Simulation summary

compound; symmetry; system; theory; surface energy σ [J/m²]
Mo3C2; C2/m; (10-1) surface; DFT (LDA); 2.15
BaBi4Sn4O15; Cmc21; (011) surface; DFT-r2SCAN; 0.81
CdZnCl4; P-42m; (101) surface; r2SCAN+rVV10; 0.23
Sc3SiS2; Immm; (130) surface plane; DFT-r2SCAN; 0.74
Hg2MoO4 (mercurous molybdate); P21/c; (102) surface plane; DFT-r2SCAN; 0.18
praseodymium rhenium aluminum carbide (PrRe2Al2C); P4/mmm; (001) surface plane; DFT-r2SCAN; 1.53
SiC2 (silicon dicarbide); P42/mmc; (201) surface plane; DFT-r2SCAN; 1.49
MoTe2; P63/mmc; (0001) surface; r2SCAN+rVV10; 0.19
AlP (aluminum phosphide); Iba2; (010) surface plane; DFT-r2SCAN; 0.80
lithium indium germanide (Li2In3Ge3); Imm2; (132) surface plane; DFT-r2SCAN; 0.72
A15 IrMo3; -; (211) surface plane; DFT-PBEsol; 3.14
WP (tungsten phosphide); I41md; (001) surface plane; DFT-r2SCAN; 1.92